First-principles data

Within r2SCAN+rVV10, the band of the torsion of OH bonded to Si (mixed with the symmetric N-C stretch of CH3 bonded to N; rock of CH3 bonded to N; one mode per cell) at the reacting site after the step O-H* + SiMe2(NMe2)2 → O-SiMe(NMe2)2* + CH4 on α-cristobalite SiO2(101) with 4.9 single silanols per nm² (1.6 nm² cell) (remark: such values missed their lab check in r2SCAN+rVV10; the product may have lower forms) is found to have a harmonic vibrational wavenumber ν̃ of 1007 1/cm.